Computed values

ordered Ge0.25Si0.75 (space group R-3) by PET-OMAD-S (machine-learned potential) → V/N 18.6 Å³/atom